First-principles data

According to r2SCAN+rVV10, SnHgCu2Te3S [Cm] has a calculated density of 6.53 g/cm³, a formation energy with respect to competing phases of 35 meV atom⁻¹, a cohesion energy of 3.08 eV per atom and a density of states at the Fermi level of 0.02 per eV per atom.
According to r2SCAN, MgY3N [Pm-3m] has a calculated density of 4.36 g/cm³, a formation energy with respect to competing phases of 2 meV atom⁻¹, a cohesion energy of 4.60 eV per atom and a density of states at the Fermi level of 0.78 per eV per atom.